crystal & case & functional & remark & result \\
\hline
gaseous C2F4 & name: tetrafluoroethylene & PBE0-D3(BJ)//ωB97X-D3(BJ) & - & vertical ionization potential 10.32 eV; adiabatic ionization energy 9.69 eV \\
gaseous SiH3(NEt2) & name: (diethylamino)silane & CCSD(T)//ωB97X-D3(BJ) & not checked against measurements & vertical ionization potential 8.40 eV; adiabatic ionization energy 7.91 eV \\
gaseous CH3 & name: methyl radical & CCSD(T)//ωB97X-D3(BJ) & not checked against measurements & vertical ionization potential 9.77 eV; anion vertical detachment energy 0.38 eV \\
gaseous AlMe3(NHMe2) & name: (dimethylamine)trimethylaluminium & r2SCAN-D4//ωB97X-D3(BJ) & not checked against measurements & vertical ionization potential 8.41 eV; adiabatic ionization energy 7.62 eV \\
gaseous Hf(OtBu)3 & name: tris(tert-butoxo)hafnium & PBE0-D3(BJ)//ωB97X-D3(BJ) & not checked against measurements & vertical ionization potential 5.94 eV; adiabatic ionization energy 5.58 eV; vertical EA 0.24 eV; adiabatic EA 0.30 eV; anion vertical detachment energy 0.37 eV \\
gaseous GaCl2(NMe2) & name: dichloro(dimethylamido)gallium & PBE0-D3(BJ)//ωB97X-D3(BJ) & - & vertical ionization potential 8.66 eV \\
gaseous SiMe2(OSiMe3) & name: dimethyl(trimethylsiloxo)silicon & B2GP-PLYP-D3(BJ)//ωB97X-D3(BJ) & not checked against measurements & vertical ionization potential 7.05 eV; adiabatic ionization energy 5.72 eV; vertical EA 0.25 eV; adiabatic EA 0.96 eV; anion vertical detachment energy 1.64 eV \\
gaseous NEt2 & name: diethylaminyl radical & r2SCAN-D4//ωB97X-D3(BJ) & not checked against measurements & vertical ionization potential 9.02 eV; adiabatic IP (cation undergoes rearrangement) 5.26 eV; vertical EA 0.39 eV; anion vertical detachment energy 0.68 eV \\